Computed values

A vacant arsenic site in B3 aluminum arsenide (total magnetization (μB): 0 for q = +1, 1 for q = 0) was studied in DD-r2SCAN (remark: one charge is never the lowest (negative U); such values missed their lab check), where its photon energy of vertical emission on electron capture at charge +1, if radiative equals 0.39 eV, its vertical defect-to-conduction-band transition energy, initial charge 0 equals 1.47 eV, its vertical emission energy for recombination of a valence band hole with the defect in charge state 0 equals 0.88 eV and its vertical optical transition energy for hole ionization at q = +1 equals 1.95 eV.